Compound; Space group; Case; lab value; Theory; Remark; Result
NbW3; Ama2; -; -; PET-MAD-S 1.6 (machine-learned potential); without LO-TO splitting; highest optical phonon frequency at Γ 278 1/cm
CuTaO3; R-3c; -; -; DFT-PBEsol; -; E_form -2.09 eV atom⁻¹
SnSi3O8; Cmmm; +2.25% [010]/[001] shear strain; -; DFT (r2SCAN); -; "directionally averaged hole effective mass (harmonic mean) 1.367 mₑ; ΔE vs. the undeformed cell 1.828 meV per atom; shearing stress (τ) 2.948 GPa"
zinc-blende GaSb; F-43m; +3% uniaxial strain along [001], other dimensions held; -; PBE+D3(BJ); -; "ΔE vs. the undeformed cell 6.240 meV per atom; applied uniaxial stress (σ > 0 for tension) 2.283 GPa"
rock-salt lead(II) telluride; Fm-3m; +0.8% (111) biaxial strain; unstrained PbTe (rocksalt, Fm-3m): smallest direct gap = 0.32 eV (300 K); hybrid DFT (HSE06); -; computed E_g (direct) 1.017 eV
PbO; -; sheet, -2% biaxial strain in its plane; -; DFT (LDA); -; CBM depth below vacuum 2.16 eV
magnesium zinc rhodium oxide MgZnRh4O8; F-43m; -; -; MACE-MPA-0 (machine-learned potential); -; E_form -1.22 eV atom⁻¹
barium cadmium antimonide BaCd2Sb2; Cmc21; lattice parameters set to BaCa2Sb2 values; -; PBE+D3; doubtful; density of states N(E) averaged over approximately E_F ± 0.2 eV 0.052 states/eV per atom
HfGeO4; P-421m; -; -; DFT-PBE; -; computed band gap 2.64 eV
TlGaSeTe; P-6m2; -; -; PET-OMat-S+D3(BJ) (machine-learned potential); -; E_form -0.24 eV atom⁻¹
gadolinium scandium oxide (GdScO3); P3m1; lattice parameters set to LaScO3 values; -; DFT-PBEsol; -; "average nearest-neighbor distance 2.181 Å; average Gd-site bond length (7 nearest neighbors) 2.406 Å"
Al4PAs3; Cm; -1.5% (001) biaxial strain; -; MACE-MPA-0+D3(BJ) (machine-learned potential); -; "ΔE vs. the undeformed cell 3.758 meV per atom; mean in-plane stress σ_∥ (positive = tensile) -1.822 GPa"
CaF2; Fm-3m; -0.5% biaxial strain in the (111) plane; -; AM05; -; conduction-band effective mass 0.56 mₑ
gold cobalt arsenide AuCoAs; P-62m; external pressure of 2.5 GPa; -; DFT (r2SCAN); -; "density of states N(E) averaged over approximately E_F ± 0.2 eV 0.565 states/eV per atom; spin polarisation of the electronic states near the Fermi level -25.73 %; maximum local spin moment 1.682 μB"
VPtS4; P-3m1; -; -; rev-vdW-DF2; -; atomic volume 18.1 Å³ per atom
RuRh; R-3m; -; -; DFT-PBEsol; -; "resistivity–mean free path product in the basal plane 3.860 10⁻¹⁶ Ω m²; ρ × λ parallel to the c axis 4.757 10⁻¹⁶ Ω m²"